| compound | case | functional | ⁶⁷Zn quadrupolar coupling constant C$_{Q}$ [MHz] | atomic spin population (Voronoi partitioning) [electrons] |
|---|---|---|---|---|
| ZnO (zinc monoxide) | nitrogen interstitial (N$_\text{i}$), charge +1, spin 1, about Cs symmetry, nucleus: Zn with 4 O at 1.91 to 2.11 Å, 2.81 Å from the atom with the most spin | DD-PBE0 on HSE06 geometries | 45.0 | 0.012 |